Computed values

monoclinic RbAg3S2 [C2/m, #12] was studied in HSE06 with spin–orbit coupling, where its undoped carriers of each sign (600 K) equals 6.7e+14 per cm³ and its undoped carriers of each sign (900 K) equals 5.4e+16 per cm³.
trigonal Te [P3121] (at 600 K) was studied in r2SCAN+rVV10, where its lattice thermal conductivity (a) equals 0.57 W/(m K), its lattice thermal conductivity (b) equals 0.57 W/(m K) and its lattice thermal conductivity (c) equals 1.2 W/(m K).
Within DFT (r2SCAN), tetragonal LaMgSi2 [I41/amd, #141] is found to have a mean on site force constant (La) of 106 N/m, a mean on site force constant (Mg) of 74 N/m and a mean on site force constant (Si) of 128 N/m.
trigonal ZnBeS2 [P3m1, #156] was studied in DFT (r2SCAN), where its mean phonon frequency (Zn) equals 164 cm-1, its mean phonon frequency (Be) equals 444 cm-1 and its mean phonon frequency (S) equals 285 cm-1.
tetragonal MgAgAu2 [I4/mmm, #139] was studied in PBEsol with spin–orbit coupling, where its resistivity rise at 300 K equals 0.35 % per K, its resistivity at 77 K equals 0.97 μΩ cm, its resistivity of 8nm wire along best of three axes at 300 K equals 15 μΩ cm, its current weighted mean free path at 300 K equals 20 nm, its Drude lifetime at 300 K equals 16 fs and its electronic thermal conductivity by Wiedemann Franz at 300 K equals 160 W/(m K).
tetragonal zinc titanium nitride (ZnTiN2) [I-42d, #122] was studied in DFT (r2SCAN) (remark: signs depend on the cell's orientation), where its piezoelectric stress coefficient (e14) equals -0.06 C/m² and its piezoelectric stress coefficient (e36) equals -0.32 C/m².
tetragonal La4Cu4O4SeS3 [P4mm, #99] was studied in DFT (r2SCAN), where its strongest Raman line equals 74 cm-1, its strongest Raman line percent of area equals 31, its strongest Raman line efficiency equals 890 ×10⁻⁹ per cm per sr, its total Raman efficiency equals 2900 ×10⁻⁹ per cm per sr and its mean electronic permittivity equals 6.77.
triclinic SrAg2GeSeS3 [P1, #1] was studied in r2SCAN with spin–orbit coupling (remark: The undoped crystal's own electrons and holes change the coefficient by 10 μV/K or more up to 10¹⁸ per cm³ at 900 K, and the second set's often at heavier doping and lower temperature too. Those values hang on the gap, and on giving electrons and holes the same relaxation time. r2SCAN usually makes a gap too narrow. HSE06 gives these bands a gap of 1.25 eV), where its undoped conductivity over relaxation time (600 K) equals 0.0026 ×10¹⁸ per Ω m s and its undoped conductivity over relaxation time (900 K) equals 0.050 ×10¹⁸ per Ω m s.
Hole-type charge carriers in tetragonal AgHg2AlTe4 [I-42m, #121] was studied in r2SCAN with spin–orbit coupling (remark: The undoped crystal's own electrons and holes change the coefficient by 10 μV/K or more up to 10¹⁸ per cm³ at 600 K and up to 10¹⁹ at 900 K, and the second set's often at heavier doping and lower temperature too. Those values, of which some even have their sign reversed, hang on the gap, and on giving electrons and holes the same relaxation time. r2SCAN usually makes a gap too narrow. HSE06 gives these bands a gap of 0.74 eV), where its Seebeck coefficient at 600 K (doping 1e+18 per cm³) equals 230 μV/K, its Seebeck coefficient at 600 K (doping 1e+19 per cm³) equals 370 μV/K, its Seebeck coefficient at 600 K (doping 1e+20 per cm³) equals 191 μV/K and its Seebeck coefficient at 600 K (doping 1e+21 per cm³) equals 68 μV/K.
cubic In4As3P [P-43m, #215] was studied in r2SCAN and r2SCAN+rVV10, where its electronic permittivity equals 12.1, its ionic permittivity equals 2.88, its refractive index equals 3.47, its birefringence equals 0.000, its reflectance below the gap equals 0.306 and its electronic polarisability equals 41.2 Å³ per formula unit.
Within DFT (r2SCAN), Ba2PtZrO6 [Fm-3m] (at 600 K) is found to have a lattice thermal conductivity of 4.2 W/(m K), an isotopically pure lattice thermal conductivity of 4.3 W/(m K), a lattice thermal conductivity in 100 nm grains of 3.3 W/(m K), a lattice thermal diffusivity of 1.5 mm²/s, an isochoric heat capacity of 2.81 MJ/(m³ K) and a heat capacity weighted anharmonic linewidth percent of frequency of 3.5.
tetragonal Cu9SbAs2S12 [I-42m, #121] was studied in DFT (r2SCAN), where its rms displacement at 298 K (Cu, c) equals 0.121 Å, its rms displacement at 298 K (Cu, perpendicular to c) equals 0.122 Å, its rms displacement at 298 K (Sb, c) equals 0.086 Å, its rms displacement at 298 K (Sb, perpendicular to c) equals 0.091 Å, its rms displacement at 298 K (As, c) equals 0.084 Å and its rms displacement at 298 K (As, perpendicular to c) equals 0.084 Å.
Hole-type charge carriers in orthorhombic SrAu2SnS4 [I222, #23] was studied in HSE06 with spin–orbit coupling, where its Seebeck coefficient at 600 K (doping 1e+18 per cm³) equals 524 μV/K, its Seebeck coefficient at 600 K (doping 1e+19 per cm³) equals 328 μV/K, its Seebeck coefficient at 600 K (doping 1e+20 per cm³) equals 145 μV/K and its Seebeck coefficient at 600 K (doping 1e+21 per cm³) equals 35 μV/K.
MgSiTeO6 [P-31c] (at 300 K) was studied in DFT (r2SCAN), where its lattice thermal conductivity (a) equals 20 W/(m K), its lattice thermal conductivity (b) equals 20 W/(m K) and its lattice thermal conductivity (c) equals 7.8 W/(m K).
Within hybrid DFT (HSE06), tetragonal hafnium titanate (HfTiO4) [I41/a, #88] is found to have an electronic permittivity of 4.92, a refractive index of 2.22, a birefringence of 0.154, a reflectance below the gap of 0.143 and an electronic polarisability of 8.61 Å³ per formula unit. In the lab, HfTiO4 (orthorhombic, Pbcn) shows a refractive index of 2.08 (film, at 550 nm, as deposited, XPS Hf:Ti 0.48:0.52).
Within r2SCAN+rVV10, monoclinic ordered CuAlTe1.5Se0.5 [C2, #5] (remark: without LO-TO splitting) is found to have a highest zone-center phonon frequency of 343 cm⁻¹.
Within DFT (r2SCAN), orthorhombic NaCaAsO4 [Pnma, #62] is found to have an energy above hull of 0.0 meV/atom, a cohesive energy of 4.79 eV/atom and a density of 3.37 g/cm³.
Within HSE06 with spin–orbit coupling, electrons in the conduction band of cubic magnesium scandium sulfide (MgSc2S4) [Fd-3m, #227] is found to have a Seebeck coefficient at 900 K (doping 1e+18 per cm³) of -630 μV/K, a Seebeck coefficient at 900 K (doping 1e+19 per cm³) of -434 μV/K, a Seebeck coefficient at 900 K (doping 1e+20 per cm³) of -254 μV/K and a Seebeck coefficient at 900 K (doping 1e+21 per cm³) of -121 μV/K.
Within hybrid DFT (HSE06), the Sc 2p3/2 photoelectron line of B2 ScAl is found to have a binding energy from the Fermi level of 397.98 eV.
Within DFT (r2SCAN), rhombohedral Ta2Ru3Sn2 [R3m, #160] is found to have a highest polar longitudinal frequency of 279 cm-1.
rhombohedral ZnIn2SnO6 [R3, #146] was studied in DFT (r2SCAN), where its vibrational free energy (50 K) equals 62 meV/atom, its vibrational free energy (100 K) equals 60 meV/atom, its vibrational free energy (200 K) equals 51 meV/atom, its vibrational free energy (298 K) equals 33 meV/atom, its vibrational free energy (600 K) equals -56 meV/atom and its vibrational free energy (1000 K) equals -232 meV/atom.
Within DFT (r2SCAN), CuGaTeS [Cc] is found to have a mean on site force constant (Cu) of 64 N/m, a mean on site force constant (Ga) of 142 N/m, a mean on site force constant (Te) of 140 N/m and a mean on site force constant (S) of 145 N/m.
monoclinic K3Ho(PO4)2 [P21/m, #11] was studied in DFT (r2SCAN), where its highest phonon frequency equals 1133 cm-1, its highest longitudinal phonon frequency at gamma equals 1133 cm-1, its mean phonon frequency equals 409 cm-1, its Debye temperature of the mean phonon frequency equals 784 K, its widest phonon gap equals 316 cm-1 and its zero point energy equals 76.0 meV/atom.
tetragonal thorium nitride bromide (ThNBr) [P4/nmm, #129] was studied in r2SCAN+rVV10, where its calculated band gap equals 2.86 eV.